In3GaAlP5 (space group Cm) was studied in r²SCAN, where its enthalpy of formation equals -0.47 eV atom⁻¹.
Ba6SSe3Te2 (space group C2/m) was studied in r²SCAN, where its mean atomic volume equals 38.5 Å3/atom.